When the strontium calcium bismuth nitride Sr2CaBiN [P4/mmm, tetragonal] is calculated with r2SCAN + SOC, the valence spin splitting is 0.00 meV, the valence spin splitting coefficient α is 0.00 eV Å, the conduction spin splitting is 0.00 meV and the conduction spin splitting coefficient α is 0.00 eV Å.
When C4H3NO3 [P21/c, monoclinic] is calculated with r2SCAN + SOC, the valence spin splitting is 0.00 meV, the valence spin splitting coefficient α is 0.00 eV Å, the conduction spin splitting is 0.00 meV and the conduction spin splitting coefficient α is 0.00 eV Å.
We ran r2SCAN + SOC on Cs5AgO2Se [P4/mmm, tetragonal] and found that its valence spin splitting is 0.00 meV, its valence spin splitting coefficient α is 0.00 eV Å, its conduction spin splitting is 0.00 meV and its conduction spin splitting coefficient α is 0.00 eV Å.
When the sodium lead protactinium selenide Na3Pb2PaSe6 [C2/m, monoclinic] is calculated with r2SCAN + SOC, the valence spin splitting is 0.00 meV, the valence spin splitting coefficient α is 0.00 eV Å, the conduction spin splitting is 0.00 meV and the conduction spin splitting coefficient α is 0.00 eV Å.
We ran r2SCAN + SOC on RbKSc2S4 [P-6m2] and found that its valence spin splitting is 0.00 meV and its conduction spin splitting is 0.00 meV.
We ran r2SCAN + SOC on the cadmium nickel oxide Cd6NiO8 [Fm-3m, cubic] and found that its valence spin splitting is 0.00 meV, its valence spin splitting coefficient α is 0.00 eV Å, its conduction spin splitting is 0.00 meV and its conduction spin splitting coefficient α is 0.00 eV Å.
When the lithium lead chloride Li2PbCl4 [I-42d, tetragonal] is calculated with r2SCAN + SOC, the valence spin splitting is 5 meV, the conduction spin splitting is 22 meV and the conduction spin splitting coefficient α is 0.27 eV Å.
We ran r2SCAN + SOC on C18H14O3 [P-1, triclinic] and found that its valence spin splitting is 0.00 meV, its valence spin splitting coefficient α is 0.00 eV Å, its conduction spin splitting is 0.00 meV and its conduction spin splitting coefficient α is 0.00 eV Å.
When LuYSi2O7 [C2] is calculated with r2SCAN + SOC, the valence spin splitting is 9 meV, the valence spin splitting coefficient α is 0.08 eV Å and the conduction spin splitting is 0.00 meV.
When BaYON [Pca21, orthorhombic] is calculated with r2SCAN + SOC, the valence spin splitting is 5 meV and the conduction spin splitting is 0.00 meV.
We ran r2SCAN + SOC on Ba3Al2(HPO3)6 [R-3, rhombohedral] and found that its valence spin splitting is 0.00 meV, its valence spin splitting coefficient α is 0.00 eV Å, its conduction spin splitting is 0.00 meV and its conduction spin splitting coefficient α is 0.00 eV Å.
We ran r2SCAN + SOC on CHLiO2 [C2/c, monoclinic] and found that its valence spin splitting is 0.00 meV, its valence spin splitting coefficient α is 0.00 eV Å, its conduction spin splitting is 0.00 meV and its conduction spin splitting coefficient α is 0.00 eV Å.
When LiH3As2O7 [C2/m, monoclinic] is calculated with r2SCAN + SOC, the valence spin splitting is 0.00 meV, the valence spin splitting coefficient α is 0.00 eV Å, the conduction spin splitting is 0.00 meV and the conduction spin splitting coefficient α is 0.00 eV Å.
We ran r2SCAN + SOC on Rb(H2)(SeH) [Pmc21, orthorhombic] and found that its valence spin splitting is 4 meV and its conduction spin splitting is 0.00 meV.
When C10H12O3 [P21] is calculated with r2SCAN + SOC, the valence spin splitting is 0.00 meV and the conduction spin splitting is 0.00 meV.
When the sodium indium fluoride NaInF3 [C2/m, monoclinic] is calculated with r2SCAN + SOC, the valence spin splitting is 0.00 meV, the valence spin splitting coefficient α is 0.00 eV Å, the conduction spin splitting is 0.00 meV and the conduction spin splitting coefficient α is 0.00 eV Å.
When C16H13NO2S [Cc, monoclinic] is calculated with r2SCAN + SOC, the valence spin splitting is 0.00 meV and the conduction spin splitting is 0.00 meV.
When GeRuTe [P21/c] is calculated with r2SCAN + SOC, the valence spin splitting is 0.00 meV, the valence spin splitting coefficient α is 0.00 eV Å, the conduction spin splitting is 0.00 meV and the conduction spin splitting coefficient α is 0.00 eV Å.
We ran r2SCAN + SOC on Na3Mg2P5O16 [P2/c] and found that its valence spin splitting is 0.00 meV, its valence spin splitting coefficient α is 0.00 eV Å, its conduction spin splitting is 0.00 meV and its conduction spin splitting coefficient α is 0.00 eV Å.
When Sr4WN4Cl2 [P21/m, monoclinic] is calculated with r2SCAN + SOC, the valence spin splitting is 0.00 meV, the valence spin splitting coefficient α is 0.00 eV Å, the conduction spin splitting is 0.00 meV and the conduction spin splitting coefficient α is 0.00 eV Å.
We ran r2SCAN + SOC on B4CO4 [I-4, tetragonal] and found that its valence spin splitting is 0.00 meV and its conduction spin splitting is 0.00 meV.
We ran r2SCAN + SOC on the manganese zinc hydride MnZn2H5 [Imm2, orthorhombic] and found that its valence spin splitting is 0.00 meV and its conduction spin splitting is 0.00 meV.
We ran r2SCAN + SOC on Si2C3H6Cl4 [P-1] and found that its valence spin splitting is 0.00 meV, its valence spin splitting coefficient α is 0.00 eV Å, its conduction spin splitting is 0.00 meV and its conduction spin splitting coefficient α is 0.00 eV Å.
When the strontium aluminum oxide SrAl12O19 [P63mc, hexagonal] is calculated with r2SCAN + SOC, the valence spin splitting is 0.00 meV and the conduction spin splitting is 0.00 meV.
We ran r2SCAN + SOC on C12H8Hg2I4N6 [P-1, triclinic] and found that its valence spin splitting is 0.00 meV, its valence spin splitting coefficient α is 0.00 eV Å, its conduction spin splitting is 0.00 meV and its conduction spin splitting coefficient α is 0.00 eV Å.
We ran r2SCAN + SOC on the yttrium platinum iodide Y6PtI10 [P-1, triclinic] and found that its valence spin splitting is 0.00 meV, its valence spin splitting coefficient α is 0.00 eV Å, its conduction spin splitting is 0.00 meV and its conduction spin splitting coefficient α is 0.00 eV Å.
We ran r2SCAN + SOC on Cs2Ca3(SO4)4 [P21/c, monoclinic] and found that its valence spin splitting is 0.00 meV, its valence spin splitting coefficient α is 0.00 eV Å, its conduction spin splitting is 0.00 meV and its conduction spin splitting coefficient α is 0.00 eV Å.
When ZnGa3ON3 [P1, triclinic] is calculated with r2SCAN + SOC, the valence spin splitting is 0.00 meV and the conduction spin splitting is 0.00 meV.
We ran r2SCAN + SOC on Na3Ga(SO4)3 [R-3, rhombohedral] and found that its valence spin splitting is 0.00 meV, its valence spin splitting coefficient α is 0.00 eV Å, its conduction spin splitting is 0.00 meV and its conduction spin splitting coefficient α is 0.00 eV Å.
When Hg2BrF3 [C2/m, monoclinic] is calculated with r2SCAN + SOC, the valence spin splitting is 0.00 meV, the valence spin splitting coefficient α is 0.00 eV Å, the conduction spin splitting is 0.00 meV and the conduction spin splitting coefficient α is 0.00 eV Å.
When Ba3B10O17Br2 [C2/c, monoclinic] is calculated with r2SCAN + SOC, the valence spin splitting is 0.00 meV, the valence spin splitting coefficient α is 0.00 eV Å, the conduction spin splitting is 0.00 meV and the conduction spin splitting coefficient α is 0.00 eV Å.
When 2H-MoTe2 [P63/mmc] is calculated with r2SCAN + SOC, the valence spin splitting is 0.00 meV, the valence spin splitting coefficient α is 0.00 eV Å, the conduction spin splitting is 0.00 meV and the conduction spin splitting coefficient α is 0.00 eV Å.